Calculations on a (10-10) slab of AlCo (R-3m) (3.9 Å thick film) with revPBE yield a calculated bandgap of 0.0 eV. As measured, bulk AlCo (Pm-3m) has a band gap of 0 eV (metallic, no gap).
Calculations on a (110) slab of rock-salt NaCl (9.9 Å thick film) with GLLB-SC yield a calculated bandgap of 9.4 eV. In the lab, bulk NaCl (Fm-3m) shows a band gap of 9.0 eV (approximate value).
With PBEsol, we obtain for a (100) slab of FeTeSe (Pmn2_1) (7.5 Å thick film) (remark: doubtful) a calculated bandgap of 0.0 eV.
With HSE06, we obtain for antifluorite Li2Se a calculated bandgap of 3.9 eV.
Calculations on a (11-20) slab of BaSi2 (P6/mmm) (10.2 Å thick film) with LDA yield a calculated bandgap of 0.0 eV. Measurements on bulk BaSi2 (orthorhombic, BaSi2 type, Pnma) find a band gap of 1.3 eV (300 K, indirect; one of two listed values).
With PBE, we obtain for the (100) surface of LuCoMnSi2 (I-4m2) (3.9 Å film) a calculated bandgap of 0.0 eV.
With PBE+D3(BJ), we obtain for a (110) slab of chalcopyrite AlCuTe2 (8.5 Å thick film) a calculated bandgap of 0.9 eV. Measurements on bulk AlCuTe2 (I-42d) find a band gap of 2.06 eV (approximate).
Calculations on InSb3Se2Te4 (Pm) with PBEsol+D3(BJ) yield a calculated bandgap of 0.0 eV.